According to PET-OMAD-S (machine-learned potential), a neutral vacant Ga site in In₄Ga₂PAs₅ (C2, No. 5) (36-atom cell, from the pure elements) has a formation energy of 3.12 eV.
At the HSE level, InAl7PAs7 (Cm) shows a computed widest gap near the Fermi level of 2.042 eV and a computed gap between filled and empty levels of 2.042 eV.